DFT results

1. CsGaTe2 (I4/mcm): hybrid DFT (HSE06) theoretical band gap 1.7 eV
2. Cs3PdH (Pm-3m): DFT (r2SCAN) theoretical band gap 0.9 eV